Simulation summary

La3GaSe6 [Cmc21] by HSE06 → theoretical bandgap 2.5 eV
Ba4Re2O12B [Cm] by HSE06 → theoretical bandgap 1.6 eV
RuCuCs2Cl6 [P-3m1] by HSE06 → theoretical bandgap 1.3 eV
USr3Na2S6 [C2/m] by HSE06 → theoretical bandgap 2.8 eV